Computed values

Calculations on calcium diffusion by exchange with a vacancy in tetragonal niobium trialuminide (I4/mmm) (on the Al sublattice, in a pair with one Al vacancy) with optB86b-vdW on r2SCAN geometries (remark: not checked against measurements) yield a solute-vacancy binding energy (positive if they attract) of 0.04 eV.
Calculations on the reaction Sc(N(CH$_{3}$)$_{2}$)3(g) + Si$_{2}$H$_{6}$(g) → Sc(N(CH$_{3}$)$_{2}$)2(SiH$_{3}$)(g) + SiH$_{3}$N(CH$_{3}$)$_{2}$(g) with ωB97X-D3(BJ) yield a Sc-N distance (reacting bond in the first reactant) of 2.00 Å, a Sc-N Mayer bond order (reacting bond in the first reactant) of 0.88, a Hirshfeld charge on the Sc in the first reactant of 0.68 e, a Si-Si distance (reacting bond in the second reactant) of 2.33 Å, a Si-Si Mayer bond order (reacting bond in the second reactant) of 0.95 and a Hirshfeld charge on the Si at the reaction site in the second reactant of 0.2 e.